Relaxed structures from a DFT study of As on Si's site at the C core of the Frank partial of vacancy type in SiC (P63mc)

They can include metastable forms and reference structures, such as a clean host or a free molecule. Learned potentials proposed many of the starting structures, and made any amorphous part.

The defect in the dipole's cell (AsC360Si359, net moment 1 μB), relaxed in r2SCAN:
720
Lattice="15.9459 -19.0004 0.0069 16.0182 19.0004 0.1043 0 0 12.3107" pbc="T T T"
Si 21.261 -10.879 0.049
C 15.936 -9.073 0.033
C 14.2 -6.49 0.047
C 21.252 -8.992 0.055
Si 19.473 -8.431 0.052
Si 24.798 -8.041 0.066
C 19.483 -6.544 0.072
Si 15.985 -5.93 0.066
Si 21.238 -5.864 0.076
C 16.037 -4.06 0.101
C 21.256 -3.998 0.095
C 10.725 -3.724 0.059
Si 17.8 -3.437 0.108
Si 12.562 -3.345 0.097
C 17.88 -1.564 0.148
C 8.963 2.837 0.123
Si 10.721 3.731 0.15
Si 21.246 3.992 0.146
Si 16.029 4.055 0.149
C 10.681 5.595 0.116
Si 7.113 5.753 0.07
C 16.008 5.929 0.122
C 21.273 5.853 0.106
Si 12.452 6.369 0.117
Si 17.768 6.572 0.115
C 7.124 7.658 0.068
C 12.465 8.249 0.097
C 17.767 8.465 0.091
Si 10.658 8.679 0.087
Si 15.99 9.078 0.091
C 10.663 10.561 0.067
C 12.714 -1.52 0.181
Si 11.005 -0.887 0.222
Si 16.14 -0.936 0.156
Si 21.361 -0.913 0.15
C 16.127 0.929 0.187
Si 14.389 1.547 0.197
Si 19.54 1.552 0.219
C 14.291 3.406 0.157
C 19.491 3.423 0.154
C 11.024 0.903 0.268
C 21.276 0.917 0.302
Si 9.192 0.976 0.347
As 6.206 0.348 1.192
C 25.256 0.462 1.347
C 8.008 -3.33 1.393
C 2.616 -2.904 1.45
Si 4.44 -2.311 1.435
C 4.34 -0.368 1.43
Si 0.768 0.328 1.442
C 16.77 -16.749 1.483
C 18.609 -14.191 1.533
C 13.229 -14.037 1.506
Si 15.027 -13.486 1.52
C 15.04 -11.568 1.547
C 9.729 -11.099 1.519
Si 13.284 -10.823 1.538
C 7.945 -8.389 1.5
Si 11.516 -8.151 1.538
C 6.169 -5.673 1.478
Si 7.977 -5.233 1.456
Si 24.23 -1.103 1.54
C 30.879 -0.305 1.546
Si 27.181 0.532 1.483
Si 2.649 2.888 1.492
Si 20.394 -13.497 1.563
C 20.396 -11.574 1.582
Si 18.603 -10.988 1.568
C 18.597 -9.091 1.584
C 13.267 -8.932 1.555
C 23.924 -8.746 1.604
Si 16.829 -8.454 1.579
Si 22.118 -8.303 1.599
C 16.847 -6.566 1.603
C 22.119 -6.435 1.612
C 11.527 -6.272 1.554
Si 18.612 -5.935 1.614
Si 13.345 -5.836 1.588
Si 23.867 -5.71 1.602
C 18.651 -4.062 1.641
C 13.408 -3.988 1.633
C 23.846 -3.89 1.599
Si 15.19 -3.419 1.646
Si 20.4 -3.403 1.642
Si 9.827 -3.024 1.596
Si 25.498 -2.977 1.594
C 29.106 -2.934 1.57
C 6.285 2.459 1.561
C 27.36 2.522 1.567
Si 29.181 3.028 1.582
Si 8.029 3.327 1.645
Si 23.874 3.802 1.578
C 8.025 5.229 1.624
C 23.93 5.648 1.589
Si 25.751 6.004 1.603
Si 9.773 6.098 1.647
Si 20.412 6.51 1.643
C 9.796 7.981 1.629
Si 7.98 8.376 1.609
C 15.121 8.421 1.634
C 20.416 8.393 1.622
Si 23.992 8.723 1.609
Si 13.327 8.939 1.631
Si 18.654 9.079 1.625
C 13.318 10.839 1.609
C 18.642 10.979 1.607
Si 11.51 11.297 1.604
Si 22.203 11.416 1.602
Si 16.857 11.633 1.605
C 11.495 13.212 1.591
C 16.839 13.555 1.586
Si 13.216 14.087 1.583
Si 18.635 14.173 1.579
Si 14.966 16.755 1.56
C 15.288 -1.555 1.694
C 20.495 -1.543 1.683
Si 13.561 -0.92 1.716
Si 18.736 -0.936 1.691
C 13.562 0.923 1.742
C 18.697 0.929 1.748
Si 16.959 1.562 1.725
C 11.672 3.313 1.697
C 16.894 3.439 1.691
C 22.09 3.361 1.69
Si 13.405 3.985 1.69
Si 18.639 4.057 1.688
C 13.367 5.837 1.66
C 18.638 5.933 1.657
Si 15.122 6.534 1.656
C 9.952 -1.192 1.785
Si 11.816 1.497 1.784
Si 22.166 1.516 1.88
C 8.75 -0.078 2.002
C 7.278 -0.529 2.584
Si 24.475 1.277 2.833
Si 7.173 -2.514 2.875
C 14.032 -16.69 3.013
Si 15.863 -16.094 3.027
Si 12.378 -13.297 3.048
Si 8.848 -7.851 3.039
C 8.837 -5.953 3.014
Si 5.313 -4.947 3.009
C 5.341 -2.999 2.971
C 1.675 -0.319 2.985
C 28.052 -0.27 3.045
Si 3.5 0.317 2.978
C 3.558 2.254 3.032
C 15.907 -14.169 3.057
Si 17.705 -13.548 3.075
C 17.714 -11.63 3.101
C 12.381 -11.384 3.073
Si 15.939 -10.967 3.092
Si 21.26 -10.877 3.13
Si 10.635 -10.57 3.061
C 15.936 -9.072 3.11
C 21.252 -8.99 3.134
C 10.601 -8.68 3.07
Si 14.179 -8.367 3.101
Si 19.473 -8.43 3.13
Si 24.798 -8.041 3.144
C 14.201 -6.49 3.125
C 19.483 -6.543 3.15
C 24.8 -6.17 3.141
Si 15.986 -5.929 3.144
Si 10.667 -5.576 3.089
Si 26.521 -5.269 3.137
C 10.717 -3.713 3.134
Si 22.993 -3.316 3.137
C 26.493 -3.339 3.13
Si 28.155 -2.334 3.104
C 23.158 -1.419 3.111
Si 29.949 0.357 3.083
Si 5.361 2.978 3.085
C 24.694 3.094 3.096
Si 26.539 3.326 3.115
C 5.357 4.918 3.111
C 26.598 5.248 3.139
Si 23.072 6.331 3.14
C 7.123 7.661 3.147
C 23.074 8.205 3.146
C 10.662 10.562 3.145
C 21.304 10.849 3.144
C 15.973 10.981 3.148
Si 14.173 11.551 3.144
Si 19.538 11.588 3.143
C 14.146 13.493 3.125
C 19.528 13.51 3.122
Si 15.926 14.187 3.121
C 15.896 16.117 3.102
Si 17.716 16.754 3.096
Si 21.238 -5.864 3.154
C 16.038 -4.06 3.178
C 21.256 -3.998 3.172
Si 17.8 -3.437 3.186
Si 12.556 -3.34 3.173
C 17.88 -1.564 3.225
Si 16.14 -0.935 3.233
Si 21.362 -0.912 3.228
C 8.982 2.863 3.198
C 14.291 3.408 3.233
C 19.491 3.423 3.232
Si 10.729 3.741 3.226
Si 21.246 3.992 3.224
Si 16.03 4.056 3.226
C 10.685 5.601 3.192
Si 7.108 5.757 3.154
C 16.008 5.93 3.199
C 21.273 5.853 3.184
Si 12.454 6.372 3.195
Si 17.768 6.572 3.192
C 12.466 8.251 3.174
C 17.767 8.465 3.169
Si 10.658 8.68 3.165
Si 21.32 8.958 3.156
Si 15.99 9.078 3.169
C 12.697 -1.515 3.253
Si 10.984 -0.877 3.296
C 11.038 0.911 3.35
C 16.125 0.93 3.262
Si 14.387 1.548 3.271
Si 19.54 1.552 3.296
C 21.277 0.917 3.38
Si 9.218 1.019 3.44
Si 6.337 0.254 4.293
C 4.478 -0.346 4.447
C 25.255 0.462 4.425
Si 7.973 -5.222 4.532
C 8 -3.31 4.466
C 2.625 -2.897 4.528
Si 4.453 -2.298 4.505
Si 0.761 0.328 4.526
C 16.766 -16.748 4.565
C 18.605 -14.188 4.615
C 13.228 -14.036 4.584
Si 15.026 -13.485 4.599
Si 20.39 -13.489 4.649
C 15.039 -11.568 4.625
C 9.728 -11.099 4.596
Si 18.601 -10.986 4.649
Si 13.283 -10.822 4.616
C 13.266 -8.931 4.632
C 7.944 -8.387 4.577
Si 11.515 -8.149 4.614
C 11.525 -6.269 4.628
C 6.167 -5.671 4.554
C 29.106 -2.934 4.648
Si 24.229 -1.103 4.618
C 30.875 -0.305 4.629
Si 27.18 0.532 4.561
C 6.333 2.307 4.574
C 27.36 2.522 4.645
Si 2.643 2.89 4.572
Si 14.965 16.755 4.64
C 20.393 -11.569 4.666
C 18.596 -9.089 4.663
C 23.924 -8.746 4.682
Si 16.829 -8.453 4.656
Si 22.118 -8.302 4.678
C 16.848 -6.566 4.68
C 22.119 -6.435 4.69
Si 18.613 -5.935 4.691
Si 13.345 -5.834 4.664
Si 23.867 -5.71 4.68
C 18.652 -4.063 4.718
C 13.406 -3.986 4.707
C 23.846 -3.89 4.677
Si 15.19 -3.419 4.721
Si 20.401 -3.403 4.719
Si 9.822 -3.014 4.673
Si 25.498 -2.977 4.672
Si 29.181 3.028 4.661
Si 8.032 3.31 4.712
Si 23.874 3.801 4.656
C 8.024 5.22 4.7
C 23.929 5.647 4.667
C 13.369 5.839 4.738
C 18.639 5.933 4.735
Si 25.75 6.004 4.681
Si 9.773 6.095 4.724
Si 15.123 6.535 4.734
Si 20.412 6.51 4.721
C 9.795 7.98 4.707
Si 7.98 8.376 4.688
C 15.122 8.422 4.712
C 20.416 8.393 4.699
Si 23.992 8.724 4.686
Si 13.328 8.939 4.709
Si 18.654 9.079 4.703
C 13.319 10.84 4.687
C 18.641 10.978 4.685
Si 11.51 11.297 4.682
Si 22.203 11.418 4.68
Si 16.857 11.634 4.683
C 11.496 13.213 4.669
C 16.841 13.557 4.663
Si 13.216 14.087 4.661
Si 18.638 14.177 4.657
C 15.285 -1.555 4.767
C 20.496 -1.543 4.76
Si 13.557 -0.918 4.789
Si 18.738 -0.936 4.767
C 13.57 0.924 4.819
C 18.698 0.929 4.824
Si 16.96 1.563 4.801
C 11.678 3.317 4.774
C 16.894 3.439 4.768
C 22.089 3.361 4.767
Si 13.408 3.987 4.767
Si 18.64 4.057 4.766
C 9.957 -1.184 4.864
Si 11.828 1.501 4.864
Si 22.166 1.516 4.958
C 8.768 -0.07 5.086
C 7.285 -0.553 5.652
Si 24.475 1.277 5.911
C 5.349 -2.996 6.049
Si 7.186 -2.503 5.966
C 1.709 -0.32 6.048
Si 3.557 0.314 6.02
C 14.031 -16.69 6.092
Si 15.862 -16.093 6.106
C 15.905 -14.169 6.136
Si 12.377 -13.296 6.126
Si 10.635 -10.57 6.138
C 10.6 -8.679 6.146
Si 8.848 -7.85 6.114
C 8.837 -5.95 6.088
Si 5.316 -4.942 6.088
C 28.052 -0.269 6.125
C 3.576 2.246 6.097
Si 5.394 2.921 6.124
Si 17.703 -13.549 6.154
C 17.712 -11.631 6.18
C 12.381 -11.384 6.15
Si 15.939 -10.967 6.17
Si 21.261 -10.877 6.209
C 15.936 -9.072 6.188
C 21.253 -8.99 6.213
Si 14.18 -8.367 6.177
Si 19.473 -8.43 6.208
Si 24.798 -8.041 6.222
C 14.202 -6.491 6.2
C 19.483 -6.544 6.228
C 24.801 -6.17 6.219
Si 15.986 -5.93 6.22
Si 21.238 -5.864 6.232
Si 10.667 -5.575 6.164
Si 26.521 -5.269 6.215
C 10.718 -3.712 6.207
Si 12.558 -3.34 6.248
Si 22.993 -3.316 6.215
C 26.493 -3.339 6.208
Si 28.155 -2.334 6.183
C 23.157 -1.419 6.189
Si 29.949 0.357 6.162
C 24.694 3.094 6.174
Si 26.539 3.326 6.193
C 5.374 4.883 6.17
C 26.597 5.248 6.216
Si 7.112 5.749 6.228
Si 23.071 6.33 6.217
C 7.124 7.656 6.225
C 23.074 8.204 6.222
C 17.767 8.465 6.247
Si 10.658 8.679 6.243
Si 21.32 8.959 6.234
Si 15.99 9.079 6.247
C 10.663 10.561 6.223
C 21.304 10.85 6.221
C 15.974 10.982 6.226
Si 14.174 11.552 6.222
Si 19.539 11.59 6.22
C 14.147 13.494 6.203
C 19.531 13.511 6.2
Si 15.929 14.189 6.2
C 15.901 16.119 6.18
Si 17.726 16.755 6.172
C 16.039 -4.06 6.254
C 21.256 -3.998 6.25
Si 17.801 -3.437 6.262
C 17.882 -1.564 6.3
C 12.704 -1.515 6.328
Si 16.143 -0.935 6.307
Si 21.361 -0.912 6.305
C 16.13 0.93 6.339
Si 14.394 1.549 6.348
C 8.986 2.86 6.272
C 14.294 3.409 6.31
C 19.49 3.423 6.309
Si 10.732 3.741 6.302
Si 21.246 3.992 6.302
Si 16.031 4.056 6.304
C 10.686 5.601 6.27
C 16.009 5.93 6.277
C 21.273 5.853 6.262
Si 12.455 6.372 6.273
Si 17.768 6.572 6.27
C 12.467 8.251 6.252
Si 10.993 -0.876 6.372
C 11.049 0.914 6.426
Si 19.539 1.552 6.374
C 21.276 0.917 6.458
Si 9.229 1.017 6.521
Si 6.349 0.241 7.364
C 8.009 -3.319 7.546
C 4.489 -0.351 7.521
C 25.255 0.463 7.503
C 16.776 -16.749 7.639
C 6.17 -5.671 7.632
Si 7.978 -5.224 7.61
C 2.631 -2.897 7.607
Si 4.463 -2.3 7.583
Si 0.785 0.327 7.596
Si 27.18 0.532 7.639
C 6.343 2.294 7.647
Si 2.657 2.883 7.643
C 18.611 -14.195 7.689
C 13.227 -14.036 7.662
Si 15.025 -13.485 7.677
Si 20.401 -13.512 7.716
C 15.038 -11.568 7.703
C 20.398 -11.583 7.738
C 9.728 -11.099 7.673
Si 18.605 -10.992 7.724
Si 13.284 -10.822 7.694
C 18.598 -9.093 7.74
C 13.267 -8.932 7.709
Si 16.83 -8.455 7.734
C 7.945 -8.39 7.652
Si 11.517 -8.151 7.69
C 11.529 -6.272 7.701
Si 13.347 -5.836 7.739
Si 9.83 -3.019 7.749
Si 25.498 -2.976 7.75
C 29.109 -2.933 7.726
Si 24.229 -1.103 7.696
C 30.888 -0.304 7.703
C 27.359 2.522 7.723
Si 29.18 3.028 7.738
Si 23.874 3.802 7.734
C 23.929 5.648 7.745
C 11.496 13.213 7.747
C 16.843 13.558 7.742
Si 13.217 14.088 7.739
Si 18.642 14.178 7.736
Si 14.97 16.756 7.716
C 23.925 -8.747 7.76
Si 22.119 -8.302 7.755
C 16.847 -6.567 7.757
C 22.12 -6.435 7.768
Si 18.613 -5.935 7.769
Si 23.867 -5.71 7.758
C 18.651 -4.062 7.796
C 13.411 -3.989 7.78
C 23.845 -3.89 7.755
Si 15.193 -3.42 7.797
Si 20.4 -3.403 7.797
C 15.294 -1.556 7.842
C 20.495 -1.543 7.838
Si 18.736 -0.936 7.846
Si 8.037 3.303 7.788
C 16.894 3.439 7.847
C 22.089 3.361 7.845
Si 13.41 3.987 7.845
Si 18.639 4.057 7.844
C 8.026 5.215 7.777
C 13.37 5.839 7.816
C 18.638 5.933 7.813
Si 25.75 6.004 7.758
Si 9.774 6.093 7.802
Si 15.123 6.536 7.812
Si 20.412 6.51 7.799
C 9.795 7.978 7.785
Si 7.981 8.374 7.765
C 15.122 8.422 7.79
C 20.416 8.393 7.777
Si 23.992 8.723 7.762
Si 13.328 8.939 7.787
Si 18.654 9.08 7.781
C 13.319 10.84 7.765
C 18.642 10.979 7.763
Si 11.51 11.297 7.759
Si 22.204 11.418 7.758
Si 16.858 11.635 7.761
C 9.973 -1.189 7.937
Si 13.57 -0.919 7.861
C 13.579 0.923 7.894
C 18.697 0.928 7.903
Si 11.841 1.503 7.937
Si 16.959 1.562 7.88
C 11.68 3.317 7.852
Si 22.165 1.516 8.036
C 8.783 -0.079 8.151
C 7.31 -0.561 8.699
Si 7.202 -2.503 9.048
Si 24.474 1.277 8.988
C 5.359 -2.994 9.13
C 1.719 -0.321 9.127
Si 3.57 0.311 9.099
C 14.034 -16.69 9.168
Si 15.866 -16.094 9.18
C 15.908 -14.169 9.211
Si 17.707 -13.552 9.229
Si 12.377 -13.297 9.204
C 12.381 -11.384 9.228
Si 15.94 -10.967 9.247
Si 10.636 -10.571 9.216
C 10.603 -8.683 9.223
Si 8.852 -7.858 9.189
C 8.846 -5.967 9.159
Si 10.673 -5.584 9.238
Si 5.322 -4.941 9.166
C 28.054 -0.269 9.2
Si 29.953 0.357 9.236
C 3.583 2.242 9.175
Si 5.401 2.913 9.2
C 5.378 4.876 9.247
Si 17.73 16.754 9.249
C 17.714 -11.633 9.256
Si 21.263 -10.88 9.283
C 15.936 -9.073 9.266
C 21.253 -8.993 9.289
Si 14.18 -8.367 9.255
Si 19.474 -8.431 9.285
Si 24.799 -8.041 9.299
C 14.201 -6.49 9.278
C 19.483 -6.544 9.305
C 24.801 -6.17 9.296
Si 15.986 -5.93 9.299
Si 21.238 -5.864 9.309
Si 26.522 -5.269 9.292
C 16.037 -4.06 9.333
C 21.255 -3.998 9.328
C 10.733 -3.725 9.277
Si 17.8 -3.437 9.341
Si 12.568 -3.345 9.322
Si 22.993 -3.316 9.293
C 26.493 -3.339 9.286
Si 28.156 -2.334 9.259
C 23.157 -1.419 9.267
C 24.694 3.095 9.252
Si 26.539 3.326 9.271
C 26.597 5.248 9.294
C 10.686 5.598 9.348
Si 7.115 5.745 9.304
C 21.273 5.853 9.34
Si 23.071 6.331 9.295
Si 17.768 6.572 9.348
C 7.125 7.654 9.302
C 12.466 8.25 9.33
C 23.075 8.205 9.3
C 17.767 8.465 9.324
Si 10.658 8.678 9.321
Si 21.32 8.958 9.311
Si 15.99 9.078 9.324
C 10.663 10.561 9.3
C 21.305 10.849 9.299
C 15.974 10.982 9.304
Si 14.174 11.552 9.3
Si 19.54 11.591 9.298
C 14.148 13.494 9.281
C 19.534 13.513 9.278
Si 15.93 14.19 9.277
C 15.904 16.12 9.257
C 17.88 -1.564 9.38
C 12.728 -1.522 9.398
Si 11.028 -0.883 9.435
Si 16.141 -0.936 9.387
Si 21.361 -0.913 9.383
C 16.128 0.929 9.42
Si 14.391 1.547 9.43
C 8.988 2.852 9.353
C 14.291 3.407 9.39
C 19.49 3.423 9.387
Si 10.732 3.738 9.381
Si 21.246 3.992 9.379
Si 16.03 4.055 9.383
C 16.008 5.929 9.355
Si 12.455 6.371 9.35
C 11.067 0.908 9.494
C 21.275 0.917 9.536
Si 19.539 1.552 9.452
Si 9.253 1.008 9.579
Si 6.354 0.248 10.469
C 8.04 -3.372 10.607
C 4.499 -0.352 10.621
C 25.256 0.462 10.58
C 16.775 -16.749 10.714
C 13.228 -14.037 10.739
C 7.947 -8.389 10.731
C 6.174 -5.674 10.71
Si 7.991 -5.251 10.68
C 2.633 -2.895 10.685
Si 4.469 -2.3 10.662
Si 0.776 0.327 10.668
Si 27.181 0.532 10.715
C 6.344 2.3 10.743
Si 2.657 2.884 10.719
C 18.612 -14.195 10.765
Si 15.027 -13.486 10.753
Si 20.398 -13.504 10.788
C 15.039 -11.568 10.78
C 20.396 -11.578 10.812
C 9.729 -11.099 10.751
Si 18.604 -10.99 10.8
Si 13.284 -10.823 10.771
C 18.598 -9.092 10.817
C 13.268 -8.932 10.787
C 23.925 -8.747 10.837
Si 16.83 -8.455 10.811
Si 22.119 -8.303 10.832
Si 11.516 -8.152 10.769
C 16.847 -6.566 10.835
C 22.119 -6.436 10.845
C 11.527 -6.272 10.783
Si 18.612 -5.935 10.847
Si 13.345 -5.836 10.82
Si 23.867 -5.71 10.835
C 23.845 -3.89 10.832
Si 9.855 -3.043 10.818
Si 25.498 -2.976 10.827
C 29.108 -2.933 10.803
Si 24.229 -1.103 10.773
C 30.884 -0.305 10.777
C 27.361 2.522 10.8
Si 29.181 3.028 10.815
Si 23.874 3.802 10.811
C 23.929 5.648 10.823
Si 25.751 6.004 10.836
Si 7.981 8.374 10.841
Si 23.993 8.723 10.841
C 13.319 10.839 10.842
C 18.643 10.98 10.841
Si 11.51 11.297 10.837
Si 22.204 11.416 10.835
Si 16.859 11.635 10.839
C 11.496 13.213 10.824
C 16.844 13.558 10.819
Si 13.217 14.087 10.816
Si 18.643 14.179 10.813
Si 14.968 16.756 10.792
C 18.65 -4.063 10.874
C 13.409 -3.988 10.863
Si 15.191 -3.42 10.877
Si 20.4 -3.403 10.875
C 15.29 -1.556 10.925
C 20.495 -1.543 10.916
Si 13.563 -0.922 10.946
Si 18.736 -0.936 10.924
Si 8.033 3.301 10.867
C 11.673 3.312 10.934
C 16.894 3.438 10.925
C 22.089 3.361 10.923
Si 13.405 3.984 10.925
Si 18.639 4.056 10.922
C 8.025 5.214 10.855
C 13.368 5.836 10.894
C 18.638 5.933 10.89
Si 9.773 6.092 10.879
Si 15.122 6.534 10.89
Si 20.412 6.51 10.876
C 9.795 7.977 10.862
C 15.121 8.421 10.867
C 20.416 8.393 10.855
Si 13.327 8.938 10.864
Si 18.654 9.08 10.859
C 10.048 -1.22 10.995
C 13.57 0.921 10.979
C 18.697 0.928 10.981
Si 11.827 1.495 11.021
Si 16.959 1.562 10.959
Si 22.166 1.516 11.113
C 8.846 -0.17 11.163
C 7.495 -0.765 11.474
Si 7.23 -2.552 12.086
Si 24.475 1.276 12.066
C 14.034 -16.69 12.245
C 8.842 -5.962 12.248
Si 5.323 -4.94 12.243
C 5.366 -2.981 12.207
C 1.694 -0.321 12.199
Si 3.527 0.313 12.175
Si 15.865 -16.094 12.257
C 15.908 -14.17 12.289
Si 17.707 -13.55 12.306
Si 12.378 -13.297 12.281
C 17.714 -11.632 12.333
C 12.382 -11.384 12.306
Si 15.94 -10.967 12.324
Si 10.636 -10.571 12.294
C 10.603 -8.682 12.302
Si 14.179 -8.367 12.334
Si 8.85 -7.856 12.272
Si 10.67 -5.584 12.324
Si 28.156 -2.334 12.336
C 23.157 -1.419 12.344
C 28.054 -0.269 12.277
Si 29.952 0.357 12.313
C 3.575 2.245 12.256
Si 5.383 2.952 12.28
C 24.694 3.094 12.329
Si 26.539 3.326 12.348
C 5.369 4.9 12.322
C 15.898 16.118 12.334
Si 17.721 16.752 12.323
C 24.801 -6.17 12.373
Si 26.521 -5.269 12.369
Si 22.993 -3.316 12.37
C 26.493 -3.339 12.363
C 26.598 5.248 12.372
Si 23.072 6.331 12.373
C 23.075 8.205 12.379
Si 21.32 8.958 12.389
C 21.305 10.848 12.377
C 15.974 10.981 12.381
Si 14.174 11.551 12.377
Si 19.541 11.591 12.375
C 14.146 13.493 12.358
C 19.535 13.514 12.356
Si 15.927 14.188 12.354
